- diamond cubic Si (space group Fd-3m), Au on Si's site next to interstitial Li, charge -2, C3v symmetry, atom: the defect's Li, with 1 Au and 9 Si as neighbours: DFT-r2SCAN on-site force constant (stiffest axis, with all other atoms held) 5.81 eV/Å², on-site force constant (middle axis, with all other atoms held) 3.76 eV/Å², on-site force constant (softest axis, with all other atoms held) 3.71 eV/Å²
- Ni3 Si1 (space group Pm3̄m), vacancy-mediated Mo diffusion, on Ni's site, paired with a vacancy of Ni: RPBE on r²SCAN geometries (remark: the same calculation in r2SCAN missed its lab check; an upper bound) activation energy of diffusion at a fixed vacancy concentration 0.68 eV
- amorphous In-Zn-O with In:Zn = 1:1, In atom (bonded to 4 O; 3.60 Å from the defect) at interstitial H (charge -1; as a hydroxyl; nearest metals Zn at 2.6 Å, Zn at 2.6 Å, In at 2.7 Å, In at 2.7 Å and Zn at 3.0 Å): HSE06 on r²SCAN geometries (remark: such values missed their lab check, which had only other elements; a learned potential made the glass; it may ionize in a larger cell; metals trap two of the electrons, and in HSE06 such forms are almost never as stable as charge +1; includes a lasting rearrangement of the glass) quadrupole coupling C_Q of ¹¹⁵In 344 MHz
- m-HfO₂, nearest-neighbor Lu_{Hf}–In_{Hf} pair, charge -1, spin 1/2, about C1 symmetry, nucleus: O with 2 Hf at 2.00 to 2.09 Å and 1 Lu at 2.15 Å, 2.83 Å from the atom with the most spin: DFT-HSE06 (remark: this charge is never the stable one) principal ¹⁷O hyperfine value (smallest in size) -0.48 MHz, principal ¹⁷O hyperfine value (middle in size) -0.60 MHz, principal ¹⁷O hyperfine value (largest in size) -12.6 MHz, core-polarization part of the isotropic ¹⁷O hyperfine coupling 3.20 MHz
- α-cristobalite SiO2(101) with 4.9 single silanols per nm², reaction OH* + AcOH → OAc* + H2O (surface group's replacement), 1.63 nm² cell: HSE06-D3(BJ)//r²SCAN+rVV10 (remark: not checked against measurements) activation barrier (from the adsorbed state) 1.27 eV, transition-state energy (relative to the separated reactants) 0.32 eV, reverse barrier (from the adsorbed products) 0.80 eV
- interstitial In near the interface of amorphous HfO2 on amorphous InGaZn4O7, 0.4 Å into the amorphous HfO2 from interface 1, bonded to 4 O at charge +3, bonded to 3 O at charge +1, Fermi level at the VBM of amorphous InGaZn4O7, against tetragonal In: DFT-HSE06 (remark: one site in one model; includes a wider rearrangement of the stack; the defect moves or rebonds away from this site; not converged with the cell's size; a hybrid's energy for a metal is a doubtful reference; not checked against measurements) formation energy (charge +2) -2.89 eV, formation energy (charge +1) -0.37 eV
- monoclinic (P21/c) Hf0.25Zr0.75O2 with Ga on 12.5% of the cation sites and compensating vacancies on 3.12% of the O sites, stress-free, one quasi-random Zr21Hf7Ga4O62 cell: DFT-r2SCAN (remark: not checked against measurements) mean optical permittivity 4.64
- wurtzite AlN, nearest-neighbor Zn_{Al}–Mg_{Al} pair, charge -1, spin 1/2, about Cs symmetry, nucleus: N with 4 Al at 1.88 to 1.90 Å, 2.95 Å from the atom with the most spin, mean of 2 alike: r²SCAN on HSE06 geometries net spin on the atom (in its Voronoi cell) 0.027 electrons
- amorphous In-Ga-O with In:Ga = 1:5, O atom (bonded to 3 Ga; 2.87 Å from the defect) at an O vacancy (charge 0; the missing O was bonded to 3 Ga; nearest metals Ga at 1.4 Å, Ga at 1.8 Å, Ga at 2.2 Å, Ga at 3.4 Å and Ga at 3.4 Å): DFT-r2SCAN (remark: not checked against measurements; a learned potential made the glass; with the core hole its sign may differ) initial-state O 1s binding-energy shift (relative to its element's mean in the defect-free film) 0.10 eV, initial-state O 1s binding-energy shift (relative to the same atom without the defect) 0.06 eV
- wurtzite ZnO co-doped with Na (4.17% of cation sites) and Y (4.17% of cation sites), stress-free, one quasi-random Zn44Na2Y2O48 cell, uniform polarization reversal through the layered hexagonal structure: DFT-PBEsol (remark: not checked against measurements) switching barrier 97.5 meV per formula unit, energy of the reversed state relative to the start, with the dopants left in place 4.2 meV per formula unit, spontaneous polarization (half the charge switched along c) 80.9 μC/cm²
- amorphous multicomponent oxide with In, Ga and Zn cations in a mole ratio of 5:1:3, O atom (of a hydroxyl; neighbours In at 2.12 Å (which has 5 O), In at 2.25 Å (6 O), In at 2.44 Å (6 O); H at 1.042 Å; 1.04 Å from the defect) at interstitial H (charge +1; as a hydroxyl; nearest metals In at 2.6 Å, In at 2.6 Å, In at 2.7 Å, In at 2.7 Å and In at 2.8 Å), 1 eV broadening, energy scale calibrated to ZnO's measured peak: r²SCAN with half a core hole (remark: such values missed their lab check; a learned potential made the glass) onset of the O K-edge absorption (where the cross-section reaches 0.25 Mb) 532.26 eV, centroid of the O K-edge absorption (over 528 to 548 eV) 540.07 eV, peak energy of the O K-edge absorption (1st of 3 peaks) 533.6 eV, peak energy of the O K-edge absorption (2nd of 3 peaks) 537.5 eV, peak energy of the O K-edge absorption (3rd of 3 peaks) 541.6 eV
- α-Al₂O₃ (surface orientation (11̄02), no adsorbates), ordered monolayer of the phosphonic acid C8H19O3P (R-PO(OH)2 → RPO3H* + H*, R = octyl, H* on a surface anion), 2.74 molecules per nm², 2 per cell: rev-vdW-DF2 (remark: this kind of calculation missed its lab check; such tilts were far too large; protons moved, so the layer isn't quite the equation's product) mean tilt of the tails from the surface normal 60 degrees
- β-Si₃N₄(0001) surface with 6.0 NH₂/nm² and 6.0 NH/nm², reaction N-Si(SiCl3)Cl2* + NH3 → N-Si(SiCl3)Cl(NH2)* + HCl (co-reactant's ligand exchange; following N-H* + Si2Cl6 → N-Si(SiCl3)Cl2* + HCl; the grafted Si is bonded to one NH of the surface; SiCl3 = trichlorosilyl), 1.50 nm² cell: ωB97M-V//r²SCAN+rVV10 with a CCSD(T) cluster correction (remark: r2SCAN+rVV10 missed its lab check on barriers; the saddle may be that of another motion) activation barrier (largest rise from a minimum to a saddle) 0.69 eV, transition-state energy (relative to the separated reactants) 0.22 eV
- a shorted capacitor of wurtzite Al0.67Sc0.33N (0001) on Mo(110) and under Ru(0001), 8 cation planes thick, ordered alloy with zigzag chains of the rarer cation, bcc Mo and hcp Ru strained to fit the film, abrupt single-domain model, polarized away from the top interface: PBEsol on r²SCAN+rVV10 geometries (remark: the same calculation in HSE06 missed its lab check) electron barrier (interface that the polarization points away from) 1.27 eV, electron barrier (interface that the polarization points toward) 1.10 eV, hole barrier (interface that the polarization points away from) 1.50 eV, hole barrier (interface that the polarization points toward) 1.68 eV
- amorphous multicomponent oxide with In, Ga and Zn cations in a mole ratio of 2:1:1, Ga atom (bonded to 4 O; to 5 O without the defect; 2.17 Å from the defect) at an O vacancy (charge +2; the missing O was bonded to 1 In, 2 Ga and 1 Zn; nearest metals In at 1.9 Å, Ga at 2.2 Å, Zn at 2.2 Å, Ga at 2.3 Å and Zn at 2.9 Å): LAK on r²SCAN geometries (remark: such values missed their lab check; a learned potential made the glass) quadrupole coupling C_Q of ⁷¹Ga -10.1 MHz
- zinc-blende CdTe (space group F4̄3m), Re_{Cd}, charge +1, atom: Cd with 4 Te at 2.82 to 2.93 Å, 4.6 Å from the defect: r²SCAN ΔSCF (remark: such values missed their lab check, which had only other elements) core-level Cd 3d binding-energy shift (relative to the perfect crystal) 0.21 eV, initial-state part of the Cd 3d shift (relative to the perfect crystal) 0.28 eV, final-state (screening) part of the Cd 3d shift (relative to the perfect crystal) -0.07 eV
- bare Ge(100) slab with p(2×2) dimer buckling, O atom (bonded to H and C) of intact adsorbed EtCOOH, coverage 0.78 per nm²: r²SCAN ΔSCF on r²SCAN+rVV10 geometries (remark: not checked against measurements; less sure, as electrons probably drifted into a level that the hole pulls down) core-level O 1s binding-energy shift (relative to O bonded to H and C in gaseous EtCOOH) -1.24 eV, final-state (screening) part of the O 1s shift (relative to O bonded to H and C in gaseous EtCOOH) -2.64 eV
- amorphous InGaZnO₄ with a low mass density of 5.53 g cm⁻³, O atom (neighbours Zn at 1.98 Å (which has 4 O), In at 2.15 Å (6 O), In at 2.40 Å (6 O), In at 2.40 Å (5 O)), defect-free, quenched sample 6, 1 eV broadening, energy scale calibrated to ZnO's measured peak: r²SCAN with half a core hole (remark: not checked against measurements; a learned potential made the glass) peak cross-section of the O K-edge absorption (1st of 2 peaks) 1.09 Mb, peak cross-section of the O K-edge absorption (2nd of 2 peaks) 1.06 Mb
- reaction Co(Me-amd)2* → Co(CH3NC(CH2)NCH3)(Me-amd)* + H* on Si-terminated CoSi2(111) precovered with 2.7 N(CH3)2 per nm², 1.49 nm² cell, Me-amd: N,N'-dimethylacetamidinate: harmonic transition-state theory on optB88-vdW//rev-vdW-DF2 (remark: the same calculation in rev-vdW-DF2 missed its lab check on clean surfaces' barriers; may be too fast, as any rise to the separated fragments isn't counted) log10 of the reaction probability per collision from the gas (300 °C, if the layer doesn't block it) 0.0
- aqueous conversion of [Pt(C3H2O4)(OH)2(H2O)2] (octahedral, singlet, ligand bound by 2 carboxyl O) to [Pt(C3H3O4)(OH)3(H2O)2] (octahedral, singlet, ligand bound by 1 carboxyl O, protonated at carboxyl O), balanced by liquid water; ligand, in any protonation state: malonate: PBE0-D3(BJ)/SMD//B3LYP-D4 with no outer waters (remark: not checked against measurements) standard Gibbs energy change at 25 °C 17.1 kJ/mol
- the gas-phase ligand exchange SnCl2 + SiH3N(CH3)2 → Sn(N(CH3)2)Cl + SiH3Cl: collision-limit rate theory on PBE0-D3(BJ)//ωB97X-D3(BJ) (remark: not checked against measurements; no saddle was found, and the real rate may be far lower) log10 of an upper bound on the rate constant in cm³ molecule⁻¹ s⁻¹ (100 °C, high-pressure limit) -14.7, log10 of an upper bound on the rate constant in cm³ molecule⁻¹ s⁻¹ (200 °C, high-pressure limit) -13.7, log10 of an upper bound on the rate constant in cm³ molecule⁻¹ s⁻¹ (300 °C, high-pressure limit) -13.1, log10 of an upper bound on the rate constant in cm³ molecule⁻¹ s⁻¹ (400 °C, high-pressure limit) -12.6
- diffusion of the O vacancy along the (100) twin boundary in monoclinic ZrO2, charge +2: DFT-r2SCAN (remark: this method missed its lab check; no finite-size charge correction) migration barrier (along [010]) 0.84 eV, migration barrier (along [001]) 0.69 eV, migration barrier in the easiest direction minus the bulk's -0.01 eV
- Al1 Ru1 (space group Pm3̄m), randomly distributed Ni_Ru substitutional defects, 2.8 per 100 lattice sites, or 6% of the Ru sites: DFT-PBEsol root-mean-square displacement of the atoms from their lattice sites 0.02 Å, largest principal strain against the perfect crystal at equal volume (in any cell, uncertain by up to 2 points) 0.1 %
- TiSi2 (space group Cmcm), free-standing 0.71 nm thick (001) film, 4 atomic layers, 300 K, current along [100]: RPBE on rescaled r²SCAN geometries (remark: not checked against measurements) ballistic conductance per width (Fermi level shifted by -0.2 eV) 4.77 G₀/nm, ballistic conductance per width (Fermi level shifted by -0.1 eV) 4.56 G₀/nm, ballistic conductance per width (Fermi level shifted by +0.1 eV) 4.18 G₀/nm, ballistic conductance per width (Fermi level shifted by +0.2 eV) 3.29 G₀/nm
- clean Ir(111) surface, surface Ir atom (bonded to 9 Ir, and to N of the adsorbate; 0.1 Å above the adsorbate-free surface's top heavy atom) beside reacted SiH2(NMe2)2 (split into C4H12N2Si (on Ir) and 2 × H (on Ir)), coverage 0.98 per nm²: r²SCAN+rVV10 (remark: other products may be lower) shortest bond length Ir-Ir 2.68 Å, longest bond length Ir-Ir 2.79 Å, bond length Ir-N (to the adsorbate) 2.21 Å
- decomposition step of surface-bound cyclic CCHCH(O)CHCH to cyclic CCHCHCHCH plus adsorbed O on Pt(111): rev-vdW-DF2 O-C distance in the transition state (breaking bond) 1.88 Å, magnitude of the transition state's imaginary frequency (rigid slab) 391 cm-1, net Bader charge on the adsorbate in the transition state -0.49 e, zero-point correction to the forward barrier -0.07 eV
- thermal ALD MoSi₂ from Mo(PF₃)₆ + SiCl₄ + H₂ (in that order) on Mo/Si-terminated tetragonal MoSi₂(110), doses: 10 Pa for 2 s then 100 Pa for 10 s then 100 Pa for 10 s, with 5 s purges: a mean-field microkinetic model on optB88-vdW//rev-vdW-DF2 (worse than guessing on published processes) (remark: this model missed its lab check; some by-products' volatility is assumed; no growth of MoSi2; that may be false, as this functional puts deposition too far uphill) net Mo growth per cycle (100 °C) 0.00 atoms/nm², net Si growth per cycle (100 °C) 0.00 atoms/nm², net Mo growth per cycle (200 °C) 0.00 atoms/nm², net Si growth per cycle (200 °C) 0.00 atoms/nm², net Mo growth per cycle (300 °C) 0.00 atoms/nm², net Si growth per cycle (300 °C) 0.00 atoms/nm²
- reaction AlCpI* → AlI* + (Cp)* on Al/Cu-terminated θ-CuAl2(101): rev-vdW-DF2 (remark: this method puts whole depositions too far uphill) reaction energy (each species adsorbed separately) -0.01 eV
- amorphous multicomponent oxide with In, Ga and Zn cations in a mole ratio of 1:1:2, In atom (bonded to 5 O; 3.20 Å from the defect) at interstitial H (charge -1; as a hydroxyl; nearest metals Zn at 2.5 Å, Zn at 2.6 Å, Ga at 2.7 Å, In at 2.9 Å and Zn at 3.0 Å): HSE06 on r²SCAN geometries (remark: such values missed their lab check, which had only other elements; a learned potential made the glass; metals trap two of the electrons, and in HSE06 such forms are almost never as stable as charge +1; includes a lasting rearrangement of the glass) quadrupole coupling C_Q of ¹¹⁵In 214 MHz
- binding of F⁻ to [Ba(H₂O)₉]²⁺ in water to give [BaF(H₂O)₇]⁺ and 2 H₂O: PBE0-D3(BJ)/SMD//B3LYP-D4 with no outer waters (remark: the same calculation in ωB97M-V/SMD missed its lab check; the method's mean absolute error on like measurements is 10.0 log units) log10 of the binding constant at 25 °C 9.1
- hexagonal GeO₂, nearest-neighbor Hᵢ–N_{O} pair, charge +1, spin 1/2, about C1 symmetry, nucleus: O with 2 Ge at 1.74 to 1.75 Å, 3.16 Å from the atom with the most spin: r²SCAN on HSE06 geometries quadrupole coupling eQVzz/h of ¹⁷O -7.04 MHz, net spin on the atom (in its Voronoi cell) 0.016 electrons
- solid Al2(C4H11OSi)2(CH2SiMe3)4 (C4H11OSi has SMILES C[Si](C)(C)C[O-], CH2SiMe3 has SMILES C[Si](C)(C)[CH2-]), molecular crystal, space group P-1, 2 formula units per primitive cell, hypothetical packing copied from the Ga analogue: PBE0-D4//rev-vdW-DF2 (remark: the same calculation in rev-vdW-DF2 missed its lab check on differences between like compounds; melting and decomposition are ignored; this method overstates metal-organics' vapor pressures, on average over tenfold) log10 of the vapor pressure in Pa (25 °C) -4.5, log10 of the vapor pressure in Pa (150 °C) 2.9, log10 of the vapor pressure in Pa (200 °C) 4.7, log10 of the vapor pressure in Pa (250 °C) 6.2, sublimation temperature at a vapor pressure of 1 Torr 406 K